lutetium carbodiimide (space group C2/m)
functional: r²SCAN
calculated band gap: 2.75 eV

BaMg6Al6Ti2O20 (space group R-3), gap: HSE06, wavelength: 589, thickness: 500
functional: r2SCAN+U
calculated Kane parameter Ep for the transition across the lowest direct bandgap: 0.01 eV

Gd1 Na1 Pd14 S16(100) surface (space group C2)
functional: r²SCAN
specific surface energy: 0.83 J/m²

C15 Mg6 Ta10 (space group Im-3m)
functional: r²SCAN
crystallographic density Dx: 9.92 g/cm3
E_hull (compound itself excluded from the hull): 113 meV atom⁻¹
cohesive energy Ec: 6.91 eV per atom
N(EF): 0.16 per eV per atom

Ge3 Ni3 O12 V2 (space group I212121)
functional: r2SCAN+U
compression modulus: 186 GPa

ThSiS4 (space group I41/amd)
functional: r²SCAN
compression modulus: 70 GPa

SrSc2Hf2N5 (space group C2/m), (201) surface
functional: r²SCAN
specific surface energy: 1.20 J/m²

Ti9C4O2 (space group P-3c1), (10-14) surface
functional: the study of adsorption in BEEF-vdW (on RPBE's structures)
BEEF-vdW ensemble spread of the H* binding energy: 0.10 eV

LaPdGa (space group Pnma)
functional: r²SCAN
crystallographic density Dx: 8.03 g/cm3
E_hull (compound itself excluded from the hull): -28 meV atom⁻¹
cohesive energy Ec: 4.51 eV per atom
N(EF): 0.44 per eV per atom

Fe7 In1 Mg1 S32 Sc15 (space group R3m)
functional: r²SCAN
maximum local moment m_max: 3.35 Bohr magnetons
saturation magnetisation μ_0M_s: 0.04 T
energy by which FM order is favored over the best competing order: -14.7 meV per magnetic atom

Ge1 Hf1 Sb6 Te12 (space group P3m1)
functional: r2SCAN+rVV10
compression modulus: 29 GPa

Ca2PtTiSi2O10 (space group Pc), neutral O vacancy
functional: r²SCAN
total magnetic moment difference (cell with one vacancy minus perfect cell): 0.00 Bohr magnetons